DFT results

atomic O on the stepped Rh(211) surface (1.4 O atoms/nm², most stable site) was studied in rev-vdW-DF2, where its height of O above the clean surface's top atoms equals 1.33 Å, its distance from O to the nearest Rh equals 1.88 Å and its Bader charge of O equals -0.69 e.

the transition state for diffusion of O into the TiN(100) surface (the most weakly bound atom of an adsorbed layer of 5.6 O atoms/nm² (4 per cell), with the others left on the surface, between its most stable site on the surface and that up to 2.15 Å deep) was studied in rev-vdW-DF2, where its height of O above the clean surface's top atoms equals 0.62 Å, its distance from O to the nearest N equals 1.44 Å, its distance from O to the nearest Ti equals 1.99 Å, its distance from O to the nearest other O of the layer equals 2.91 Å and its Bader charge of O equals -0.89 e.

subsurface O interstitial at the Si-terminated Mo$_3$Si(110) surface (the most weakly bound atom of an adsorbed layer of 10.3 O atoms/nm² (7 per cell), with the others left on the surface, most stable site 2.15 to 4.3 Å deep) was studied in rev-vdW-DF2, where its height of O above the clean surface's top atoms equals -3.37 Å, its distance from O to the nearest Si equals 1.71 Å, its distance from O to the nearest Mo equals 2.05 Å, its distance from O to the nearest other O of the layer equals 4.21 Å and its Bader charge of O equals -1.43 e.

interstitial oxygen in the subsurface region of stepped Ru(10-15) (the most weakly bound atom of an adsorbed layer of 14.8 O atoms/nm² (15 per cell), with the others left on the surface, most stable site 2.15 to 4.3 Å deep) was studied in rev-vdW-DF2, where its height of O above the clean surface's top atoms equals -4.51 Å, its distance from O to the nearest Ru equals 1.88 Å, its distance from O to the nearest other O of the layer equals 4.97 Å and its Bader charge of O equals -0.92 e.

Within rev-vdW-DF2, the transition state for diffusion of O into the N-terminated ε-TaN(10-11) surface (1.2 O atoms/nm², between its most stable site on the surface and that up to 2.15 Å deep) is found to have a height of O above the clean surface's top atoms of -0.82 Å, a distance from O to the nearest Ta of 1.95 Å, a distance from O to the nearest N of 2.31 Å and a Bader charge of O of -1.18 e.

Within rev-vdW-DF2, atomic O on the Mo/Si-terminated tetragonal MoSi2(110) surface (1.9 O atoms/nm², most stable site) is found to have a height of O above the clean surface's top atoms of 1.16 Å, a distance from O to the nearest Si of 1.83 Å, a distance from O to the nearest Mo of 2.24 Å and a Bader charge of O of -1.49 e.